First-principles data

Q: What does PET-OMat-S (machine-learned potential) give for GaIn2NSb2 [P3m1] (biaxially strained by -1.5% in the (11-20) plane)?
A: The ΔE vs. the undeformed cell is 3.014 meV/atom and the mean in-plane normal stress in the tension-positive convention is -1.223 GPa.